Compound; Space group; Method; Computed widest gap in the density of states around EF [eV]; Computed ε(lowest unoccupied) − ε(highest occupied) [eV]
FeAs4; C2/m, #12; hybrid DFT (HSE06); 0.702; 0.702